DFT results

Y6FeIn2 in P-62m, neutral Y vacancy (14-fold site), 27-atom cell / GGA-PBEsol / largest shift of a host atom 1.151 Å
NiSbAs in #31, (100) face, 9.3 Å thick / PBEsol+DMFT / computed band gap 0.00 eV
Pd₂PtCo₃ in #12, (100) face, 5.5 Å thick / r²SCAN / net moment 1.20 μB/atom
Al₄In₂Te₅Se in #8 / rev-vdW-DF2 / hole mass (harmonic mean over directions) 0.515 m_e
CaRb₂Cl₂I₂ in #139 / evGW@r2SCAN / computed widest gap near the Fermi level 7.033 eV / computed gap between filled and empty levels 7.033 eV
SnSc₃N₂ in #194, C on the N site, substitution level 1/12 / SG4 / density of states within about 0.4 eV of the Fermi level 0.266 states/eV per atom
W₂GaCuO₈ in #15, F on the O site (next to 1 Cu and 2 W), substitution level 1/32 / PBEsol+DMFT / largest lasting moment of a d shell in the paramagnet 0.000 μB / largest instantaneous moment of a d shell 0.234 μB
Cr₃N₂ in #12, C on the N site (site 2 of 3), substitution level 1/18 / r2SCAN+rVV10 / density of states within about 0.4 eV of the Fermi level 0.774 states/eV per atom
ordered MgSe₀.₂₅Te₀.₇₅ in #160, Br on the Se site, substitution level 1/4 / GGA-PBEsol / substitution energy 1.20 eV
ordered Sn₀.₆Ge₀.₂Si₀.₂ in #8, neutral vacancy on the Sn sublattice (site 3 of 6), 30-atom simulation cell / HSE / computed gap between filled and empty levels 0.000 eV
cubic ZnSe, C on the Se site, 12.5% C-doped / r²SCAN (remark: doubtful) / net spin moment of the cell 0.344 μB / largest spin moment on one atom 0.139 μB
Sn₃TaS₈ in #164, neutral vacancy on the S sublattice (site 1 of 4), 36-atom simulation cell / DFT-LDA / density of states within about 0.4 eV of the Fermi level 0.176 states/eV per atom